Simulation summary

Task: estimate the r2SCAN+rVV10 result for an inhibitor layer of benzenethiol (bound by PhSH + NH2* → C6H5S* + NH3) on amorphous Si3N4 with 4.3 NH2 and 4.3 NH per nm² (1.16 nm² cell, 0.9 molecules per nm²) (remark: one patch of a glass that a learned potential made; the slab has a lower form; this layer may not form).
Answer: highest occupied level of the slab relative to vacuum -4.87 eV and lowest unoccupied level of the slab relative to vacuum -1.37 eV

Task: estimate the r2SCAN+rVV10 result for an inhibitor layer of butylphosphonic acid (bound by BuPO3H2 + OH* → PC4H10O3* + H2O) on amorphous MoO3 slab with a surface OH density of 4.1 per nm², modeling the native oxide on molybdenum (0.7 molecules per nm² in a 1.46 nm² surface cell) (remark: one patch of a glass that a learned potential made; sensitive to the site; some protons have moved).
Answer: highest occupied level of the slab relative to vacuum -7.58 eV and lowest unoccupied level of the slab relative to vacuum -5.21 eV

Task: estimate the r2SCAN+rVV10 result for hydroxylated monoclinic HfO2 (001) slab, 7.6 bridging OH per nm², 5.7 OH per nm² replaced by F (surface area of 1.05 nm² per cell).
Answer: valence band maximum of the slab relative to vacuum -7.95 eV and LUMO energy of the slab with respect to the vacuum level -3.14 eV

Task: estimate the r2SCAN+rVV10 result for the etch step (*Si)2(*SiCl)Si• + CF4(g) → (*Si)2(*SiCl)SiF + CF3(g) (the dangling bond taking F from CF4) on silicon (100) surface in the 2×1 reconstruction with one chlorine atom at each end of every dimer (simulation cell of 1.18 nm²) (remark: its k-points omit Γ, so the gap may be too wide).
Answer: vacuum-aligned HOMO level of the starting slab -6.07 eV, energy of the lowest unoccupied state of the initial slab, referenced to vacuum -4.94 eV and vacuum-referenced energy of the slab's highest occupied state after reaction and desorption of any volatile product -6.27 eV

Task: estimate the r2SCAN+rVV10 result for the reaction N-AlMeCl* + H → N-AlCl(CH2)* + H2 (hydrogen abstraction by a radical; following N-H* + AlMe2Cl → N-AlMeCl* + CH4; the grafted Al is bonded to one N and one NH2 of the surface) on AlN(10-10), with one NH2 on each top Al and one H on each top N (0.93 nm² cell).
Answer: vacuum-referenced highest occupied level of the reacted slab once any volatile product has desorbed -5.47 eV, slab ε_LUMO referenced to the vacuum level (after the step, any evolved gas removed) -2.73 eV and shift in the cell's dipole toward the vacuum after the step and purge of any gaseous product, referenced to the pre-step surface 0.00 e Å

Q: What does r2SCAN+rVV10 give for initially clean anatase TiO2(101) after adsorption of 1.7 HBr/nm² (surface area of 1.16 nm² per cell)?
A: The valence band maximum of the slab relative to vacuum is -7.54 eV and the LUMO energy of the slab with respect to the vacuum level is -5.55 eV.

Q: What does r2SCAN+rVV10 give for the reaction N-H* + ZrCl4 → N-ZrCl3* + HCl (first ligand exchange) on α-cristobalite SiO2(101) slab with 4.9 surface NH2 sites per nm² (in-plane supercell area of 1.63 nm²) (remark: the surface is metastable, as it has a lower form)?
A: The vacuum-referenced highest occupied level of the reacted slab once any volatile product has desorbed is -6.99 eV, the slab ε_LUMO referenced to the vacuum level (after the step, any evolved gas removed) is -2.62 eV and the shift in the cell's dipole toward the vacuum after the step and purge of any gaseous product, referenced to the pre-step surface is -1.42 e Å.

Task: estimate the r2SCAN+rVV10 result for the reaction GeCl2(g) + H* → GeHCl2* (insertion in a surface bond) at a surface Ge atom next to Ge on hydrogen-terminated Si(001)-2×1 surface (in-plane supercell area of 2.36 nm²) (remark: its k-points omit Γ, so the gap may be too wide).
Answer: vacuum-referenced highest occupied level of the unreacted slab -5.38 eV and E_LUMO of the slab vs. vacuum (before the step) -3.39 eV

Q: What does r2SCAN+rVV10 give for a full inhibitor layer of aniline (bound by aniline + OH* → C6H6N* + H2O) on hydroxylated h-La2O3(0001) with 10.0 OH nm⁻² (3.3 molecules per nm² in a 1.20 nm² surface cell) (remark: sensitive to the site; the full layer is unfavourable at 200 °C and 100 Pa; the slab has a lower form)?
A: The highest occupied level of the slab relative to vacuum is -4.66 eV and the lowest unoccupied level of the slab relative to vacuum is -1.90 eV.

Q: What does r2SCAN+rVV10 give for a neutral Pb atom on Si's site in H-covered Si(001)-2×1 (2.36 nm² cell) (remark: its k-points omit Γ, so the gap may be too wide)?
A: The highest occupied level of the slab (with Pb in the fourth atomic layer (between the dimer rows), relative to vacuum) is -5.01 eV, the lowest unoccupied level of the slab (with Pb in the fourth atomic layer (between the dimer rows), relative to vacuum) is -3.65 eV, the highest occupied level of the slab (with Pb in the fourth atomic layer (under a dimer row), relative to vacuum) is -5.01 eV and the lowest unoccupied level of the slab (with Pb in the fourth atomic layer (under a dimer row), relative to vacuum) is -3.67 eV.

Q: What does r2SCAN+rVV10 give for a neutral Ge atom on Si's site in 4H-SiC(000-1) with an adlayer of H (in-plane supercell area of 0.98 nm²) (remark: its k-points omit Γ, so the gap may be too wide)?
A: The highest occupied level of the slab (with Ge in the second atomic layer, relative to vacuum) is -4.13 eV, the lowest unoccupied level of the slab (with Ge in the second atomic layer, relative to vacuum) is -1.00 eV, the highest occupied level of the slab (with Ge in the fourth atomic layer, relative to vacuum) is -4.12 eV and the lowest unoccupied level of the slab (with Ge in the fourth atomic layer, relative to vacuum) is -0.99 eV.

Task: estimate the HSE06-D3(BJ)//r2SCAN+rVV10 result for bare monoclinic ZrO2(-111) (1.33 nm² cell).
Answer: valence band maximum of the slab relative to vacuum -7.57 eV and LUMO energy of the slab with respect to the vacuum level -2.31 eV